According to PBE, Co<sub>3</sub>NiFe<sub>4</sub> intermetallic [Im-3m, No. 229] (uniaxial ε_[001] = -4.5%, ε<sub>⊥</sub> = 0) has a magnetic moment of 2.08 μB per atom.
According to r²SCAN, hafnium titanium iridium silicide (Hf<sub>2</sub>TiIrSi<sub>4</sub>) [Pm, No. 6] (uniaxially strained by -2.25% along [010]) has a longest distance from Ti to its first shell of neighbours of 2.837 Å and a mean transverse strain of 1.020 %.
According to PBE, strontium scandium niobium oxide (Sr<sub>2</sub>ScNbO<sub>6</sub>) [P4/mmm, No. 123] has a bulk modulus of 148 GPa.
At the HSE06 level, Cd<sub>4</sub>SSe<sub>2</sub>Te [Pmm2, No. 25] shows a calculated band gap of 1.16 eV.
According to PBE+U, lithium manganese fluoride (LiMn<sub>2</sub>F<sub>7</sub>) [C2/c, No. 15] has a lattice constant a of 17.15 Å, a lattice constant b of 5.106 Å, a lattice constant c of 5.596 Å and a β of the conventional cell of 90.60 °.
According to SevenNet-l3i5 (machine-learned potential), lead titanium chromium oxide (Pb<sub>2</sub>TiCrO<sub>6</sub>) [P4/mmm, No. 123] (remark: without LO-TO splitting) has a highest zone-center phonon of 530 cm⁻¹.
According to LDA, MgZn<sub>3</sub>Se<sub>2</sub>Te<sub>2</sub> [P3m1, No. 156] has a hole mass (harmonic mean over directions) of 0.317 m_e.
At the GFN1-xTB (tight binding) level, NbMoS<sub>3</sub>Se [P3m1, No. 156] (remark: without LO-TO splitting) shows a highest zone-center phonon of 390 cm⁻¹.
At the PBEsol level, yttrium scandium indium nitride (Y<sub>2</sub>ScInN<sub>4</sub>) [P2/m, No. 10] shows a volume of 13.1 Å³ per atom.
According to PBE, C54 TiSi2 [Fddd] (-2.4% biaxial strain in the (010) plane, other dimensions held) has a density of states at the Fermi level of 0.367 states/eV per atom, an energy relative to the unstrained cell of 24.61 meV/atom and a mean in-plane stress, positive in tension of -12.07 GPa.
At the PBE level, 2H-SiC [P6<sub>3</sub>mc, No. 186] (+1.6% biaxial (10-10) strain at constant perpendicular cell length) shows a calculated band gap of 2.23 eV. Measurements on unstrained SiC (2H, P63mc) find a band gap of 3.3 eV (298 K, indirect, approximate).
According to PBEsol, Mn<sub>2</sub>SeTe [P-6m2, No. 187] (remark: without LO-TO splitting) has a highest zone-center phonon of 183 cm⁻¹.
According to PET-OMAD-S (machine-learned potential), cesium sodium selenide (Cs<sub>5</sub>NaSe<sub>3</sub>) [P-62m, No. 189] has a formation energy of -0.97 eV per atom.
According to rev-vdW-DF2, gallium oxide (Ga<sub>4</sub>O) [P-43m, No. 215] has a formation energy of -0.34 eV per atom.
According to PET-OMat-S (machine-learned potential), Ga<sub>2</sub>NP [Pmn2<sub>1</sub>, No. 31] has a formation energy of -0.26 eV per atom.
At the MACE-MPA-0 (machine-learned potential) level, PtPd2Co3Si3 [Amm2] shows a formation energy of -0.51 eV per atom.
According to PBE0@PBE, ZrGeSi4N8 [Pm] (-3.6% biaxial strain in the (001) plane, other dimensions held) has a calculated band gap of 4.55 eV.
According to PBE, ZnCdNi4O8 [F-43m] has a density of states within about 0.4 eV of the Fermi level of 0.503 states/eV per atom, a spin polarisation near the Fermi level of 83.37 % and a largest spin moment on one atom of 0.757 μB.
According to LDA, Si<sub>4</sub>CSn<sub>3</sub> [Pm, No. 6] (uniaxially strained by +1% along [010]) has a volume of 21.1 Å³ per atom.
At the r2SCAN+D3(BJ) level, yttrium scandium indium nitride (YScInN<sub>3</sub>) [P3m1, No. 156] shows an electron effective mass of 0.49 electron masses.
According to r²SCAN, Na<sub>6</sub>CoSi<sub>2</sub>O<sub>8</sub> [P-1, No. 2] has a magnetic moment of 0.18 μB per atom.
According to PBE, Y4PN3 [Pm-3m] (remark: without LO-TO splitting) has a highest zone-center phonon of 411 cm⁻¹.
According to PET-OMat-S (machine-learned potential), CoCuGa<sub>3</sub> intermetallic [P3m1, No. 156] has a shear modulus (Hill average) of 58.98 GPa, a Young's modulus (Hill average) of 150.2 GPa, an elastic constant C11 of 183.2 GPa, an elastic constant C12 of 79.75 GPa, an elastic constant C13 of 56.15 GPa and an elastic constant C33 of 247.3 GPa.
At the PBE level, ZrCuInBi intermetallic [P4/nmm, No. 129] (biaxially strained by +1% in the (001) plane) (remark: doubtful) shows a strain normal to the (001) plane of -1.073 %.
According to rigid-ion Morse (force field), magnesium zinc oxide (MgZnO<sub>2</sub>) [Pmc2<sub>1</sub>, No. 26] (uniaxially strained by +1% along [100]) has a volume of 11.9 Å³ per atom.
At the r²SCAN level, Cu<sub>3</sub>Ga<sub>3</sub>Sn<sub>2</sub> intermetallic [P4mm, No. 99] shows a volume of 17.4 Å³ per atom.
At the MACE-MPA-0 (machine-learned potential) level, VNb<sub>2</sub>CN<sub>2</sub> [P-6m2, No. 187] shows a shear modulus (Hill average) of 104.1 GPa, a Young's modulus (Hill average) of 278.4 GPa, an elastic constant C11 of 450.0 GPa, an elastic constant C12 of 191.0 GPa, an elastic constant C13 of 192.2 GPa and an elastic constant C33 of 526.7 GPa.
According to PET-OMat-S (machine-learned potential), SnSiGe<sub>2</sub> [P31m, No. 157] has a formation energy of 0.09 eV per atom.
According to PBE, silver lithium bismuth oxide (AgLi<sub>6</sub>BiO<sub>6</sub>) [R-3m, No. 166] has a density of 4.986 g/cm³, a mean distance to the nearest neighbour of 2.026 Å, a lattice constant a of 8.454 Å, a lattice constant c of 7.336 Å and a mean distance from the Ag site to its 24 nearest neighbours of 3.052 Å.
According to rev-vdW-DF2, TiSSe [P3m1] (on the lattice of HfSSe) has a bulk modulus of 16 GPa.
At the r²SCAN level, sodium barium vanadium oxide (NaBaVO<sub>4</sub>) [P3m1, No. 156] shows a largest spin moment on one atom of 0.000 μB.
At the LDA level, zirconium platinum sulfide (ZrPtS<sub>4</sub>) [P-3m1, No. 164] (remark: doubtful: it includes the strain energy of another functional's geometry) shows a formation energy of -1.10 eV per atom.